When Sc2FeVO6 (#146) (-2.4% biaxial strain in the (0001) plane) is calculated with vdW-DF-C09, the mean density of states in a window of roughly ±0.2 eV centred on EF is 0.973 states/eV per atom, the DOS spin polarization near EF is -2.86 % and the max. atomic spin moment ms is 3.414 μ_B. When RuP (Pnma) (at 4 GPa) is calculated with PBEsol, the mean density of states in a window of roughly ±0.2 eV centred on EF is 0.516 states/eV per atom.